Simulation summary

## hydroxylated monoclinic HfO2(-111), with 2.3 terminal OH and 2.3 bridging OH per nm², O atom (in C9H17HfN2O3; bonded to 2 O) of the adsorbed product of the step O-Hf(C5H5)(NMe2)2* + O3 → O-Hf(NMe2)2(C5H5O3)* (earlier: HfCp(NMe2)3 binds at O-H and loses NMe2 as HNMe2), coverage 0.76 per nm²
r2SCAN ΔSCF on r2SCAN+rVV10 geometries results
remark: its lab check passed, but had no case like this; the product may have lower forms
initial-state part of the O 1s shift (relative to the substrate's own line): 3.34 eV